r2SCAN+rVV10 predicts that a (10-11)-oriented surface of rhombohedral V2WMo2 (R-3m, no. 166) (3.6 Å thick film) has an electron work function of 3.82 eV. SG4 predicts that a (001)-oriented surface of monoclinic PtCuAl4 (C2/m, no. 12) (7.0 Å thick film) has an electron work function of 4.42 eV. r2SCAN meta-GGA gives a (110)-oriented surface of tetragonal TaRu2In (P4/mmm, no. 123) (9.0 Å thick film) an electron work function of 4.63 eV. r2SCAN meta-GGA gives a (100)-oriented surface of tetragonal LaNiRhSn2 (P4/nmm, no. 129) (8.8 Å thick film) an electron work function of 4.07 eV. GAM predicts that a (10-10)-oriented surface of hexagonal YbZnPb (P6_3mc, no. 186) (4.1 Å thick film) has an electron work function of 3.45 eV. DFT (PBEsol) predicts that a (11-20)-oriented surface of trigonal BaSrZn2Sn2 (P-3m1, no. 164) (9.2 Å thick film) has an electron work function of 3.24 eV. r2SCAN+SOC gives the (110) surface of Ta4NbW5 (P4/mmm) (9.1 Å film) an electron work function of 4.82 eV. DFT-LDA predicts that the (110) surface of Mg5NiZn4 (P4/mmm) (9.0 Å film) (remark: doubtful: the cells may differ in a second way, such as a distortion that only some of them made, so their differences needn't come from the stated change) has an electron work function of 4.04 eV. DFT (PBEsol) gives a (10-10)-oriented surface of trigonal Cs2BiF6 (P-3m1, no. 164) (5.6 Å thick film) an electron work function of 5.00 eV. r2SCAN+rVV10 gives a (10-10)-oriented surface of rhombohedral Sc2Pd4ZnIn (R-3m, no. 166) (6.5 Å thick film) an electron work function of 3.81 eV. PBEsol+SOC predicts that a (001)-oriented surface of tetragonal RhCo4 (I4/mmm, no. 139) (8.7 Å thick film) has an electron work function of 4.58 eV. rev-vdW-DF2 predicts that the (100) surface of TaRhCoZn (I-4m2) (8.0 Å film) has an electron work function of 4.83 eV. DFT (PBEsol) gives the (110) surface of Ti4Ga5Sn (P4/m) (4.5 Å film) an electron work function of 3.78 eV. HISS gives a (110) thin film of TiTa2Ru4Al (roughly 9 Å in thickness, outermost Al sites occupied by Ir) an electron work function of 4.85 eV. r2SCAN+SOC gives a (110)-oriented surface of orthorhombic IrIn3 (Pnma, no. 62) (8.3 Å thick film) an electron work function of 4.15 eV. r2SCAN+rVV10 predicts that a (001)-oriented surface of tetragonal Rh4Ni (I4/mmm, no. 139) (18.2 Å thick film) has an electron work function of 5.25 eV.